DFT results

PBE predicts that the (112̄0) surface of trigonal In₂NP in No. 156 (slab thickness = 3.9 Å) has an EA of 3.82 eV. PBE predicts that the (100) surface of orthorhombic GaAl₃N₄ in No. 31 (slab thickness = 4.7 Å) has an EA of 3.59 eV. PBE gives a (10-10) film of AlAs (aluminum arsenide) (~14 Å thick, outermost As replaced by Sb) an EA of 3.58 eV. PBE gives the (111) surface of vacancy-ordered double perovskite cesium tin(IV) iodide (slab thickness = 20.9 Å) an EA of 5.30 eV. r2SCAN gives a sheet of Al₂SeS an EA of 3.90 eV. HSE06@PBE predicts that the (112̄0) surface of trigonal MgCd₂SeTe₂ in No. 156 (slab thickness = 4.5 Å) has an EA of 3.20 eV. LDA predicts that the (110) surface of orthorhombic PbSnS₂ in No. 26 (slab thickness = 14.8 Å) has an EA of 3.90 eV. optB88-vdW gives a sheet of orthorhombic WMoSe₄ in No. 51 (1L nanosheet) an EA of 3.91 eV. rev-vdW-DF2 predicts that a sheet of monoclinic WMoO₄Br₄ in No. 6 (layer count 2) has an EA of 6.00 eV. r2SCAN predicts that the (010) surface of orthorhombic HfSiO₄ (hafnium silicate) in No. 65 (slab thickness = 13.1 Å) has an EA of 5.30 eV. PBE predicts that the (11-20) surface of CdZnTe2 in R3m (4.5 Å film) has an EA of 3.34 eV. r2SCAN gives the (110) surface of tetragonal Sc₂GaN₃ in No. 139 (slab thickness = 8.8 Å) an EA of 2.50 eV. PBE gives the (112̄0) surface of trigonal MgCdZn₂S₄ in No. 156 (slab thickness = 9.8 Å) an EA of 3.46 eV. LDA gives the (112̄0) surface of rhombohedral Zn₂SSe in No. 160 (slab thickness = 7.8 Å) an EA of 3.54 eV. HSE06@PBE predicts that the (100) surface of orthorhombic InGa₂PAs₂ in No. 44 (slab thickness = 8.1 Å) has an EA of 3.66 eV. rev-vdW-DF2 gives a sheet of molybdenum trioxide-II in No. 11 (layer count 2) an EA of 6.99 eV. As measured, MoO3 (Pnma) has an electron affinity of 6.4 eV. PBE gives a sheet of WSeTe (remark: doubtful) an EA of 3.24 eV. r2SCAN+D4 predicts that a sheet of InSbSe3 in R3m (1 layer) (remark: doubtful) has an EA of 5.06 eV. PBE+D3(BJ) predicts that a sheet of BiSbSeTe2 in R3m (2 layers) (remark: doubtful) has an EA of 4.54 eV. PBEsol gives the (110) surface of tetragonal Mg₃ZnO₄ in No. 123 (slab thickness = 10.6 Å) an EA of 2.38 eV. PBE predicts that the (110) surface of B3 zinc oxide (slab thickness = 6.5 Å) has an EA of 4.65 eV. In experiments on ZnO (P63mc), the electron affinity is 4.3 eV (n-type). PBEsol predicts that a (11-20) film of Ga₂AsSb (parent-cubic {110} orientation, thickness of about 8 Å, with replacement of the outermost arsenic by nitrogen) has an EA of 4.35 eV. LDA gives the (112̄0) surface of trigonal Hg₂SeTe in No. 156 (slab thickness = 8.9 Å) an EA of 4.64 eV. r2SCAN gives a (11-20) film of LiGaTe₂ (lithium gallium telluride) (about 11 Å thick, orientation given in the ordered crystal's axes, with selenium in place of the outermost tellurium) an EA of 4.33 eV. LDA predicts that a sheet of claudetite (As2O3) in P21/c (2 layers) has an EA of 2.44 eV. PBEsol gives a sheet of Bi₂S₃ (bismuth sulfide) an EA of 5.48 eV. PBE+D3 gives a sheet of rhombohedral SnZnSe₂ in No. 160 (1L nanosheet) (remark: doubtful) an EA of 4.93 eV. PBEsol gives the (100) surface of tetragonal HfZrSe₄ in No. 119 (slab thickness = 7.9 Å) (remark: doubtful: the cell's symmetry or starting geometry may have kept it from a lower structure) an EA of 5.06 eV. r2SCAN predicts that the (0001) surface of ilmenite-type magnesium metagermanate in No. 148 (slab thickness = 9.2 Å) has an EA of 1.60 eV. HSEsol predicts that the (110) surface of tetragonal GeSe₂ (germanium diselenide) in No. 122 (slab thickness = 12.9 Å) has an EA of 4.53 eV. LDA gives a sheet of monoclinic Sb₄SSe₂Te₃ in No. 8 (layer count 3) (remark: doubtful) an EA of 5.17 eV. LDA gives a sheet of monoclinic InGa₅Se₄S₂ in No. 8 (1L nanosheet) (remark: doubtful) an EA of 4.14 eV.